DFT results

## PdNiSi2(0 1 0) (space group Pmc2_1, #26), 11.9 Å thick film
PBE results
surface energy: 1.70 J/m²

## HfPdSi (space group Pnma), (010) surface, 5.8 Å film
CHGNet 0.3.0 (machine-learned potential) results
surface energy: 1.25 J/m²

## InGaN2 (space group P3m1), (11-20) surface, 6.7 Å film
RPBE results
remark: doubtful: it includes the strain energy of another functional's geometry
surface energy: 1.12 J/m²

## Na5Cl3Br2(1 0 0) (space group C2/m, #12), 9.1 Å thick film
PET-MAD-S 1.6 (machine-learned potential) results
surface energy: 0.25 J/m²

## Ti2Pd3 (space group Cmcm), (001) surface, 4.6 Å film
PBE results
remark: doubtful: it includes the strain energy of another functional's geometry
surface energy: 1.59 J/m²

## Nb2CN(0 1 0) (space group Pmmn, #59), 4.4 Å thick film
PBEsol results
surface energy: 1.61 J/m²

## tetragonal silicon disulfide(1 1 0), 10.0 Å thick film
PBE+D3(BJ) results
remark: doubtful: it includes the strain energy of another functional's geometry
surface energy: 0.75 J/m²

## CoPtGeSi (space group Pmc21), (010) surface, 12.1 Å film
PBE results
remark: doubtful: it includes the strain energy of another functional's geometry
surface energy: 1.66 J/m²

## zinc oxide(10-10), 8.4 Å thick film
PBEsol results
surface energy: 0.99 J/m²

## silver(1 1 1), 16.8 Å thick film
PBE results
surface energy: 0.75 J/m²
experiment: Ag (Fm-3m): mean surface energy = 1.14 J/m² (crystal-vapor)

## Mg2ZnO3(0 1 0) (space group Immm, #71), 8.6 Å thick film
WC results
remark: doubtful: it includes the strain energy of another functional's geometry
surface energy: 1.11 J/m²

## Ti4CN3(1 1 0) (space group P4/mmm, #123), 4.2 Å thick film
PBEsol results
surface energy: 1.69 J/m²